Calculated properties

Q: What does DFT (PBEsol) give for Pb2SSnTe2 [P3m1, trigonal]?
A: The wavenumber of the lowest-lying optical phonon at the Brillouin zone centre (negative if imaginary) is 32.04 1/cm.

Q: What does SevenNet-l3i5 (machine-learned potential) give for ThNiPb [F-43m]?
A: The wavenumber of the lowest-lying optical phonon at the Brillouin zone centre (negative if imaginary) is 105.6 1/cm.

Q: What does DFT (PBEsol) give for CaMg5Y4 [P4/mmm, tetragonal]?
A: The wavenumber of the lowest-lying optical phonon at the Brillouin zone centre (negative if imaginary) is 53.62 1/cm.

Q: What does PET-OMAD-S (machine-learned potential) give for Ag3Au2Mg2 [C2/m, monoclinic]?
A: The wavenumber of the lowest-lying optical phonon at the Brillouin zone centre (negative if imaginary) is 66.82 1/cm.

Q: What does PET-OMAD-S (machine-learned potential) give for V4InC2Sb [P-6m2]?
A: The wavenumber of the lowest-lying optical phonon at the Brillouin zone centre (negative if imaginary) is 74.01 1/cm.

Task: estimate the DFT (PBEsol) result for AsCaPPd2 [I4mm, tetragonal].
Answer: wavenumber of the lowest-lying optical phonon at the Brillouin zone centre (negative if imaginary) 79.88 1/cm

Task: estimate the PET-OMAD-S (machine-learned potential) result for Y2IrSi2 [C2/m].
Answer: wavenumber of the lowest-lying optical phonon at the Brillouin zone centre (negative if imaginary) 83.34 1/cm

Q: What does PET-OMat-S (machine-learned potential) give for Al2Au2Zr [P4/nmm, tetragonal]?
A: The wavenumber of the lowest-lying optical phonon at the Brillouin zone centre (negative if imaginary) is 41.14 1/cm.

Q: What does SevenNet-0 (machine-learned potential) give for Al3RhSn2Y3 [P-62m, hexagonal]?
A: The wavenumber of the lowest-lying optical phonon at the Brillouin zone centre (negative if imaginary) is 65.54 1/cm.

Task: estimate the SevenNet-l3i5 (machine-learned potential) result for TaW2MoP4 [P-6m2].
Answer: wavenumber of the lowest-lying optical phonon at the Brillouin zone centre (negative if imaginary) 78.83 1/cm

Q: What does PET-OMat-S (machine-learned potential) give for Nb4Si3W [I4/mcm, tetragonal]?
A: The wavenumber of the lowest-lying optical phonon at the Brillouin zone centre (negative if imaginary) is 105.2 1/cm.

Task: estimate the PET-MAD-S 1.6 (machine-learned potential) result for AgFRaS [P4/nmm, tetragonal].
Answer: wavenumber of the lowest-lying optical phonon at the Brillouin zone centre (negative if imaginary) 39.95 1/cm

Q: What does DFT (PBEsol) give for Ag2AuMg3 [P4/mmm, tetragonal]?
A: The wavenumber of the lowest-lying optical phonon at the Brillouin zone centre (negative if imaginary) is 69.66 1/cm.

Q: What does PET-OMat-S (machine-learned potential) give for AuNiSn4 [P4/mmm, tetragonal]?
A: The wavenumber of the lowest-lying optical phonon at the Brillouin zone centre (negative if imaginary) is 48.07 1/cm.

Q: What does MACE-MPA-0 (machine-learned potential) give for Al2O7V2 [C2/c, monoclinic]?
A: The wavenumber of the lowest-lying optical phonon at the Brillouin zone centre (negative if imaginary) is 63.14 1/cm.

Task: estimate the SevenNet-l3i5 (machine-learned potential) result for Au6CuSn12 [R-3, rhombohedral].
Answer: wavenumber of the lowest-lying optical phonon at the Brillouin zone centre (negative if imaginary) 26.34 1/cm

Task: estimate the PET-OMat-S (machine-learned potential) result for YSc2Al [P4mm].
Answer: wavenumber of the lowest-lying optical phonon at the Brillouin zone centre (negative if imaginary) 118.1 1/cm

Q: What does PET-OMAD-S (machine-learned potential) give for SrMg4 [I4/m]?
A: The wavenumber of the lowest-lying optical phonon at the Brillouin zone centre (negative if imaginary) is 67.00 1/cm.

Task: estimate the SevenNet-0+D3(BJ) (machine-learned potential) result for Br6Mn2Pb [C2/m, monoclinic].
Answer: wavenumber of the lowest-lying optical phonon at the Brillouin zone centre (negative if imaginary) 23.81 1/cm

Q: What does MACE-MPA-0 (machine-learned potential) give for Al3Fe2 [I4/mmm, tetragonal]?
A: The wavenumber of the lowest-lying optical phonon at the Brillouin zone centre (negative if imaginary) is 170.1 1/cm.

Q: What does PET-OMat-S (machine-learned potential) give for InMgScZn [F-43m, cubic]?
A: The wavenumber of the lowest-lying optical phonon at the Brillouin zone centre (negative if imaginary) is 106.2 1/cm.

Q: What does MACE-MPA-0 (machine-learned potential) give for Co5Ga6 [Immm]?
A: The wavenumber of the lowest-lying optical phonon at the Brillouin zone centre (negative if imaginary) is 106.0 1/cm.

Q: What does PET-OMAD-S (machine-learned potential) give for Mg2CdHgTe4 [P3m1]?
A: The wavenumber of the lowest-lying optical phonon at the Brillouin zone centre (negative if imaginary) is 18.47 1/cm.

Task: estimate the PET-OMat-S (machine-learned potential) result for MoGeSi [P4/nmm].
Answer: wavenumber of the lowest-lying optical phonon at the Brillouin zone centre (negative if imaginary) 128.0 1/cm